First-principles data

[PBEsol ΔSCF on r2SCAN+rVV10 geometries] bare Ta(110), O atom (bonded to H and C, and to 2 Ta of the surface) of intact adsorbed acetic acid, coverage 0.81 per nm² (remark: not checked against measurements; at best metastable, as a reacted form is lower): O 1s BE shift (adsorbate-free surface WF added, ref. O bound to H and C in AcOH gas) = -1.05 eV
[LAK ΔSCF on r2SCAN geometries] amorphous Ga-Zn oxide (Ga:Zn = 2:1), O atom (neighbours Ga at 1.83 Å (which has 4 O), Ga at 1.87 Å (5 O), Zn at 1.98 Å (4 O)), defect-free, quenched sample 3 (remark: not checked against measurements; a learned potential made the glass): O 1s core-level shift (CLS) from the mean O binding energy in the pristine film = 0.07 eV
[HSE06 ΔSCF] amorphous Al2O3 film on amorphous In3GaZn2O8, O atom (bonded to 2 Al at 1.72 to 1.83 Å and 1 Zn at 1.92 Å; 0.6 Å into the amorphous Al2O3 from the interface) in a stack (remark: atoms' shifts narrowly missed their lab check; one small model of the interface): ΔEB(O 1s) referenced to the average line position inside the a-Al2O3 layer = -0.50 eV
[HSE06 ΔSCF on r2SCAN geometries] amorphous gallium-zinc oxide (1:5 Ga:Zn), O atom (of a hydroxyl; neighbours Ga at 1.85 Å (which has 4 O), Zn at 1.93 Å (4 O); H at 1.012 Å; 1.01 Å from the defect) at interstitial H (charge -1; as a hydroxyl; nearest metals Ga at 2.2 Å, Ga at 2.5 Å, Zn at 2.6 Å, Zn at 2.6 Å and Zn at 2.9 Å) (remark: a learned potential made the glass; it may ionize in a larger cell; metals trap two of the electrons, and in HSE06 such forms are almost never as stable as charge +1; without the cell's charged background, about 0.2 eV higher per unit of positive charge): O 1s core-level shift (CLS) from the mean O binding energy in the pristine film = 1.13 eV
[r2SCAN ΔSCF] baddeleyite-type HfO2, zirconium at the hafnium position paired with lanthanum at the hafnium position, charge -1, atom: O with 1 Zr at 1.97 Å, 1 Hf at 2.07 Å and 1 La at 2.26 Å, 2.0 Å from the defect (remark: such values missed their lab check): ΔEB(O 1s) relative to the same site in the perfect lattice = -0.59 eV, O 1s core-level shift with respect to the site-averaged pristine bulk value = -0.83 eV, initial-state O 1s binding-energy shift with respect to the corresponding site in the pristine crystal = -0.52 eV, ΔEB(O 1s) due to final-state effects (vs. the same site in the pristine host) = -0.07 eV
[r2SCAN ΔSCF] amorphous multicomponent oxide with In, Ga and Zn cations in a mole ratio of 3:1:2, O atom (of those within 4 Å) whose 1s level changes most at an O vacancy holding one H (charge -1; with two electrons trapped on metals) (remark: not checked against measurements; a learned potential made the glass; without the cell's charged background, about 0.2 eV higher per unit of positive charge; most sites may ionize in a larger cell; some sites aren't minima in HSE06; some sites include a lasting rearrangement of the glass; most sites are probably less stable than at charge +1): O 1s ⟨ΔEb⟩ over 22 sites (zero at the mean O binding energy of the film without defects) = -0.38 eV, O 1s core-level shift (CLS) from the mean O 1s BE of the defect-free film, minimum across 22 sites = -0.96 eV, O 1s core-level shift (CLS) from the mean O 1s BE of the defect-free film, maximum across 22 sites = 0.68 eV, mean core-level binding-energy shift ΔEB of O 1s (4 sites bonded to 2 In and 1 Ga, zero at the O average of the defect-free film) = -0.07 eV, average O 1s binding energy shift of the 3 O atoms coordinated by 2 In, 1 Ga and 1 Zn, with respect to the O average in the defect-free film = -0.19 eV, mean core-level binding-energy shift ΔEB of O 1s (3 sites bonded to 2 In and 1 Zn, zero at the O average of the defect-free film) = -0.78 eV
[LAK ΔSCF on r2SCAN geometries] amorphous multicomponent oxide with In, Ga and Zn cations in a mole ratio of 3:1:1, O atom (of a hydroxyl; neighbours In at 2.17 Å (which has 6 O), In at 2.18 Å (6 O); H at 0.979 Å; 0.98 Å from the defect) at interstitial H (charge -1; as a hydroxyl; nearest metals Ga at 2.6 Å, Ga at 2.7 Å, In at 2.7 Å, In at 2.8 Å and In at 3.2 Å) (remark: a learned potential made the glass; metals trap two of the electrons, and in HSE06 such forms are almost never as stable as charge +1; without the cell's charged background, about 0.2 eV higher per unit of positive charge): O 1s core-level shift (CLS) from the mean O binding energy in the pristine film = 0.43 eV
[LAK ΔSCF on r2SCAN geometries] amorphous indium-gallium oxide (1:2 In:Ga), O atom (of a hydroxyl; neighbours Ga at 1.94 Å (which has 4 O), In at 2.13 Å (6 O); H at 0.984 Å; 0.98 Å from the defect) at interstitial H (charge -1; as a hydroxyl; nearest metals Ga at 2.5 Å, In at 2.6 Å, Ga at 2.8 Å, In at 2.9 Å and Ga at 2.9 Å) (remark: a learned potential made the glass; metals trap two of the electrons, and in HSE06 such forms are almost never as stable as charge +1; includes a lasting rearrangement of the glass; without the cell's charged background, about 0.2 eV higher per unit of positive charge): O 1s core-level shift (CLS) from the mean O binding energy in the pristine film = 0.59 eV